{"formula": "C4O2Te4", "sg": "#14", "xc": "HSE06+D3", "mean distance from the Te site to its 2 nearest neighbours [Å]": 2.116}
{"formula": "ordered In0.5Al0.5Te", "sg": "#8", "xc": "DFT (r2SCAN)", "mean distance from the Te site to its 2 nearest neighbours [Å]": 2.637}